Q: What does DFT (r2SCAN) give for Ca2IrCu3Ga4 [P-4m2]?
A: The unscreened free-carrier plasma energy ħω_p is 4.95 eV, the minimum unscreened ħω_p over polarizations is 2.58 eV, the lowest plasmon energy is 13.98 eV, the Q_LSP (−ε′/ε″) at 633 nm is 1.0, the solar absorptance αs (opaque) is 30 % and the visible transmittance T_vis at a film thickness of 10 nm is 33 %.

Q: What does DFT (r2SCAN) give for Ni3AuSi6 [#166]?
A: The unscreened free-carrier plasma energy ħω_p is 5.28 eV, the minimum unscreened ħω_p over polarizations is 2.76 eV, the lowest plasmon energy is 19.51 eV, the solar absorptance αs (opaque) is 45 %, the visible transmittance T_vis at a film thickness of 10 nm is 22 % and the hyperbolic bandwidth is 0.19 eV.

Q: What does DFT (r2SCAN) give for SrCaNi2In4 [Amm2]?
A: The unscreened free-carrier plasma energy ħω_p is 4.19 eV, the minimum unscreened ħω_p over polarizations is 3.38 eV, the lowest plasmon energy is 11.57 eV, the solar absorptance αs (opaque) is 42 %, the visible transmittance T_vis at a film thickness of 10 nm is 27 % and the hyperbolic bandwidth is 0.00 eV.

Task: estimate the DFT (r2SCAN) result for Ti3MoIr2 [Cmmm].
Answer: unscreened free-carrier plasma energy ħω_p 3.53 eV, minimum unscreened ħω_p over polarizations 3.05 eV, lowest plasmon energy 11.51 eV, solar absorptance αs (opaque) 39 %, visible transmittance T_vis at a film thickness of 10 nm 11 % and hyperbolic bandwidth 0.00 eV

Q: What does r2SCAN+rVV10 give for Sr2NiIrGe2 [Ibam]?
A: The unscreened free-carrier plasma energy ħω_p is 2.90 eV, the minimum unscreened ħω_p over polarizations is 2.57 eV, the lowest plasmon energy is 13.14 eV, the Q_LSP (−ε′/ε″) at 633 nm is 0.22, the solar absorptance αs (opaque) is 50 % and the visible transmittance T_vis at a film thickness of 10 nm is 45 %.

Q: What does r2SCAN+rVV10 give for AgNb2Se4 [#156]?
A: The unscreened free-carrier plasma energy ħω_p is 2.34 eV, the minimum unscreened ħω_p over polarizations is 1.44 eV, the lowest plasmon energy is 0.74 eV, the extent of the optically clear region above the plasmon energy is 0.32 eV, the solar absorptance αs (opaque) is 66 % and the visible transmittance T_vis at a film thickness of 10 nm is 39 %.

Task: estimate the DFT (r2SCAN) result for AgIn2Ga [P4/mmm].
Answer: unscreened free-carrier plasma energy ħω_p 8.81 eV, minimum unscreened ħω_p over polarizations 7.31 eV, lowest plasmon energy 11.57 eV, Q_LSP (−ε′/ε″) at 633 nm 1.7, solar absorptance αs (opaque) 13 % and visible transmittance T_vis at a film thickness of 10 nm 13 %

Q: What does DFT (r2SCAN) give for BaAg8Al4 [I4/mmm]?
A: The unscreened free-carrier plasma energy ħω_p is 5.01 eV, the minimum unscreened ħω_p over polarizations is 4.74 eV, the lowest plasmon energy is 8.49 eV, the Q_LSP (−ε′/ε″) at 633 nm is 0.70, the solar absorptance αs (opaque) is 31 % and the visible transmittance T_vis at a film thickness of 10 nm is 27 %.

Task: estimate the DFT (r2SCAN) result for Ni3Si [Pm-3m].
Answer: unscreened free-carrier plasma energy ħω_p 1.99 eV, lowest plasmon energy 20.28 eV, Q_LSP (−ε′/ε″) at 633 nm 0.44, solar absorptance αs (opaque) 34 %, visible transmittance T_vis at a film thickness of 10 nm 17 % and absorptive part ε2 of the interband dielectric function averaged from 800 to 2500 nm 53

Task: estimate the DFT (r2SCAN) result for MnPd3 [#139].
Answer: unscreened free-carrier plasma energy ħω_p 4.20 eV, lowest plasmon energy 7.96 eV, Q_LSP (−ε′/ε″) at 633 nm 0.03, solar absorptance αs (opaque) 37 %, visible transmittance T_vis at a film thickness of 10 nm 17 % and hyperbolic bandwidth 0.00 eV

Task: estimate the r2SCAN+rVV10 result for Y5PSe5 [#12].
Answer: unscreened free-carrier plasma energy ħω_p 3.71 eV, minimum unscreened ħω_p over polarizations 3.20 eV, lowest plasmon energy 1.60 eV, extent of the optically clear region above the plasmon energy 0.75 eV, solar absorptance αs (opaque) 65 % and visible transmittance T_vis at a film thickness of 10 nm 84 %

Q: What does DFT (r2SCAN) give for Hf2TiRu [P4/mmm]?
A: The unscreened free-carrier plasma energy ħω_p is 3.61 eV, the minimum unscreened ħω_p over polarizations is 2.98 eV, the lowest plasmon energy is 15.13 eV, the solar absorptance αs (opaque) is 46 %, the visible transmittance T_vis at a film thickness of 10 nm is 27 % and the hyperbolic bandwidth is 0.00 eV.

Task: estimate the DFT (r2SCAN) result for Sr5Pt2Au [#140].
Answer: unscreened free-carrier plasma energy ħω_p 2.35 eV, minimum unscreened ħω_p over polarizations 2.21 eV, lowest plasmon energy 7.01 eV, Q_LSP (−ε′/ε″) at 633 nm 0.42, solar absorptance αs (opaque) 46 % and visible transmittance T_vis at a film thickness of 10 nm 39 %

Q: What does DFT (r2SCAN) give for Ca2Pd4AuGa3 [P-4m2]?
A: The unscreened free-carrier plasma energy ħω_p is 4.69 eV, the minimum unscreened ħω_p over polarizations is 4.61 eV, the lowest plasmon energy is 10.67 eV, the Q_LSP (−ε′/ε″) at 633 nm is 0.85, the solar absorptance αs (opaque) is 32 % and the visible transmittance T_vis at a film thickness of 10 nm is 36 %.

Q: What does DFT (r2SCAN) give for ErRh3Si2 [P6/mmm]?
A: The unscreened free-carrier plasma energy ħω_p is 5.06 eV, the minimum unscreened ħω_p over polarizations is 2.84 eV, the lowest plasmon energy is 19.17 eV, the solar absorptance αs (opaque) is 38 %, the visible transmittance T_vis at a film thickness of 10 nm is 27 % and the hyperbolic bandwidth is 0.00 eV.

Q: What does DFT (r2SCAN) give for Ca2Ag6Ga3 [P-62m]?
A: The unscreened free-carrier plasma energy ħω_p is 4.59 eV, the minimum unscreened ħω_p over polarizations is 4.36 eV, the lowest plasmon energy is 8.30 eV, the Q_LSP (−ε′/ε″) at 633 nm is 1.1, the solar absorptance αs (opaque) is 28 % and the visible transmittance T_vis at a film thickness of 10 nm is 29 %.

Task: estimate the DFT (r2SCAN) result for CaCuGa2Al [#119].
Answer: unscreened free-carrier plasma energy ħω_p 5.62 eV, minimum unscreened ħω_p over polarizations 5.14 eV, lowest plasmon energy 13.94 eV, solar absorptance αs (opaque) 43 %, visible transmittance T_vis at a film thickness of 10 nm 24 % and hyperbolic bandwidth 0.00 eV

Q: What does DFT (r2SCAN) give for LiYCu2As2 [#164]?
A: The unscreened free-carrier plasma energy ħω_p is 1.58 eV, the lowest plasmon energy is 16.46 eV, the solar absorptance αs (opaque) is 54 %, the visible transmittance T_vis at a film thickness of 10 nm is 29 %, the hyperbolic bandwidth is 0.00 eV and the absorptive part ε2 of the interband dielectric function averaged from 800 to 2500 nm is 12.

Q: What does DFT (r2SCAN) give for Ca5PdPt4 [#123]?
A: The unscreened free-carrier plasma energy ħω_p is 3.61 eV, the minimum unscreened ħω_p over polarizations is 3.39 eV, the lowest plasmon energy is 10.37 eV, the Q_LSP (−ε′/ε″) at 633 nm is 1.2, the solar absorptance αs (opaque) is 32 % and the visible transmittance T_vis at a film thickness of 10 nm is 37 %.

Q: What does DFT (r2SCAN) give for Hf6MoPd [#139]?
A: The unscreened free-carrier plasma energy ħω_p is 3.48 eV, the minimum unscreened ħω_p over polarizations is 2.74 eV, the lowest plasmon energy is 16.85 eV, the solar absorptance αs (opaque) is 40 %, the visible transmittance T_vis at a film thickness of 10 nm is 22 % and the hyperbolic bandwidth is 0.00 eV.

Task: estimate the DFT (r2SCAN) result for Mg2CuGe [#11].
Answer: unscreened free-carrier plasma energy ħω_p 5.23 eV, minimum unscreened ħω_p over polarizations 3.81 eV, lowest plasmon energy 13.99 eV, solar absorptance αs (opaque) 37 %, visible transmittance T_vis at a film thickness of 10 nm 21 % and hyperbolic bandwidth 0.00 eV

Q: What does DFT (r2SCAN) give for Re3P4 [#12]?
A: The unscreened free-carrier plasma energy ħω_p is 3.44 eV, the minimum unscreened ħω_p over polarizations is 2.38 eV, the solar absorptance αs (opaque) is 54 %, the visible transmittance T_vis at a film thickness of 10 nm is 28 % and the absorptive part ε2 of the interband dielectric function averaged from 800 to 2500 nm is 16.

Q: What does DFT (r2SCAN) give for Sc2GaSb [#63]?
A: The unscreened free-carrier plasma energy ħω_p is 2.47 eV, the minimum unscreened ħω_p over polarizations is 1.55 eV, the lowest plasmon energy is 15.07 eV, the solar absorptance αs (opaque) is 52 %, the visible transmittance T_vis at a film thickness of 10 nm is 28 % and the hyperbolic bandwidth is 0.00 eV.

Task: estimate the DFT (r2SCAN) result for Y4Ru2Pt [#166].
Answer: unscreened free-carrier plasma energy ħω_p 3.33 eV, minimum unscreened ħω_p over polarizations 2.98 eV, lowest plasmon energy 11.04 eV, Q_LSP (−ε′/ε″) at 633 nm 0.38, solar absorptance αs (opaque) 41 % and visible transmittance T_vis at a film thickness of 10 nm 30 %